| compound | case | functional | remark | result |
|---|---|---|---|---|
| decomposition of adsorbed RhCl(CO)2 to adsorbed RhCl(CO) and adsorbed CO on Rh(211) with 5.6 preadsorbed Cl atoms per nm² | slab cell with a surface area of 1.07 nm² | r2SCAN+rVV10//rev-vdW-DF2 | the same calculation in rev-vdW-DF2 missed its lab check on clean surfaces' barriers; the layer rearranges into a higher form than its reference, and a lower one may exist; the slab's lower magnetic state isn't used | Ea from the adsorbed reactant 0.35 eV; coverage-induced shift of the transition-state energy from its clean-surface value, both relative to the gas phase 1.55 eV |
| *HCHO → *CH2 + *O on CH2CHCHCH2*-precovered Ru(0001), 2.0 CH2CHCHCH2* nm⁻² | slab cell with a surface area of 1.02 nm² | r2SCAN+rVV10//rev-vdW-DF2 | the same calculation in rev-vdW-DF2 missed its lab check on clean surfaces' barriers | Ea from the adsorbed reactant 1.02 eV; activation barrier for the back reaction starting from separately adsorbed products 2.01 eV; coverage-induced shift of the transition-state energy from its clean-surface value, both relative to the gas phase 0.03 eV |